At the MACE-MPA-0 (machine-learned potential) level, monoclinic In2Ba2O5 (C2/m, no. 12) shows a bulk modulus B_0 of 68 GPa. At the rVV10 level, rhombohedral TaTe2 (R3m, no. 160) (P = 6 GPa) shows a bulk modulus B_0 of 74 GPa. According to MACE-MPA-0 (machine-learned potential), orthorhombic Al5NiCuCo2Ru (Amm2, no. 38) has a bulk modulus B_0 of 174 GPa. According to PET-OMat-S (machine-learned potential), monoclinic WLi8Se3O16 (P2, no. 3) has a bulk modulus B_0 of 73 GPa.